Compound, Case, Method, Remark, Nuclear quadrupole coupling constant C_Q of ⁶⁷Zn [MHz], Electric-field-gradient (EFG) asymmetry η
low-density a-InGaZnO4 (ρ = 5.53 g/cm³), "Zn atom (bonded to 4 O; 2.50 Å from the defect) at interstitial H (charge -1; as a hydroxyl; nearest metals Zn at 2.4 Å, Zn at 2.5 Å, Zn at 2.6 Å, In at 3.3 Å and Ga at 3.4 Å)", r2SCAN, "such values missed their lab check; a learned potential made the glass; it may ionize in a larger cell; metals trap two of the electrons, and in HSE06 such forms are almost never as stable as charge +1; includes a lasting rearrangement of the glass", 22.1, 0.38